First-principles data

- monoclinic HfO2 (P21/c), Si on Hf's site next to a vacancy of O, on the O site with 3 Hf neighbours at a mean 2.08 Å, net spin 0 μB at charge -2 and 1 μB at charge -3, in a metastable form at charge -3: DFT-r2SCAN (remark: a lower electronic state was found; it has rearranged away from the named sites; one charge is never the lowest (negative U); such barriers missed their lab check, and real ones can be far lower) classical electron-capture energy barrier from the crossing of the configuration-coordinate curves, initial charge -2 0.23 eV